Crystal  Symmetry  Functional  Result
AsLa₂N  P2/c  r²SCAN+rVV10  absolute value of eQV_zz/h at the nitrogen nucleus 0.973 MHz; highest pure quadrupole resonance frequency of nitrogen 0.861 MHz
MgZn₅  Cmmm  DFT-r2SCAN  intraband plasma frequency 9.13 eV; √⟨v_F²⟩ 13.5 ×10⁵ m/s; ρ0λ product 8.24 ×10⁻¹⁶ Ω m²; lowest free-carrier plasma energy 8.44 eV; highest plasma frequency ωp in any direction 9.58 eV; product of bulk resistivity and mean free path (ρ0λ) along the optimal axis 7.53 ×10⁻¹⁶ Ω m²
TiMo3  Immm  DFT-r2SCAN  elastic stiffness C44 127 GPa; elastic stiffness C55 64.9 GPa; elastic stiffness C66 69.6 GPa
AsBrSe  P2₁/m  r²SCAN+rVV10  electron m* (∥ b) 0.24 m_e; electron effective mass along [101̄] 0.43 m_e; electron effective mass at 2° from [101] 2.1 m_e
C₁₆H₁₁N₃PtS₄  P1̄  r²SCAN+rVV10  formation energy from the elements 0.10 eV/atom
CuFrS₄Sb₂  C2/c  r²SCAN+rVV10  Cu 3d orbital occupancy per atom 9.7; copper 3d band centre (filled states only, valence band top at zero) -1.61 eV; Sb 5s orbital occupancy per atom 1.8; antimony 5s band centre (filled states only, valence band top at zero) -8.75 eV; Sb 5p orbital occupancy per atom 2.5; S 3p orbital occupancy per atom 4.7
CMn₂Si₂Zr₂  C2/m  DFT-r2SCAN  incompressibility 159 GPa
As₃PZr₄  P3̄m1  DFT-r2SCAN  elastic stiffness C11 197 GPa; elastic stiffness C12 86.6 GPa; elastic stiffness C13 95.1 GPa; elastic stiffness C33 230 GPa; elastic stiffness C44 117 GPa; elastic stiffness C14 -3.0 GPa
NiO₆Rh₂  P3̄1m  DFT-r2SCAN  TC 365 K; mean-field transition temperature TMF 641 K; Curie–Weiss temperature 434 K; energy width of the spin-wave spectrum 396 meV
BaF₇Mg₂  Cmmm  DFT-r2SCAN  atomic volume 13.0 A^3/atom
Co₃LaP₂  Pmmn  DFT-r2SCAN  average QTAIM charge of La 1.45 e; average QTAIM charge of Co 0.06 e; average QTAIM charge of P -0.82 e
Co₇Ir₃  C2/m  DFT-r2SCAN  average QTAIM charge of Co 0.32 e; average QTAIM charge of Ir -0.74 e